First-principles data

With r2SCAN, we obtain for AlAsO3 (R-3, No. 148) (orbitals: Al As O) an O p-orbital character of the CBM in the freestanding monolayer of 14 %.
Calculations on GaOCl (Pca21, No. 29) (orbitals: Cl Ga O) with r2SCAN+D4 yield an O p-orbital character of the CBM in the freestanding monolayer of 1 %.